First-principles data

Formula	System	Method	Isotropic ¹³C hyperfine coupling a [MHz]	Axial ¹³C hyperfine coupling b (A∥ = a + 2b) [MHz]	Net spin on the atom (in its Voronoi cell) [electrons]
4H-carborundum	Tc_Si, 4H polytype, charge +1, spin 1, on the quasi-cubic site of Si, about C3v symmetry, nucleus: C with 3 Si at 1.89 to 1.91 Å and 1 Tc at 1.97 Å, 1.97 Å from the atom with the most spin, mean of 3 alike	DD-PBE0 on HSE06 geometries	-11.4	-1.14	0.034